crystal; case; method; remark; lower bound on the base-10 logarithm of the uptake rate on Ru(0001) relative to HfO2 at 150 °C; log10(uptake rate on Ru(0001) / uptake rate on HfO2) at 150 °C, upper limit
bare Ru(0001) vs. a-HfO2 (6.7 OH/nm²); "initial uptake of tetrakis(dimethylamido)hafnium after the inhibitor C6H6 (100 Pa; a layer with a one-molecule gap in each cell wherever it stays), P_prec = 10 Pa"; transition-state theory on rev-vdW-DF2//r2SCAN+rVV10 (no better than guessing on published processes); "this method missed its lab check on sticking probabilities; first steps on ideal surfaces, not a film's selectivity; one patch of a glass that a learned potential made; the limits are for a further step that takes 1 s or no time; this approach missed its lab check on selectivity; uptake on Ru(0001) is rough"; -8.0; -6.9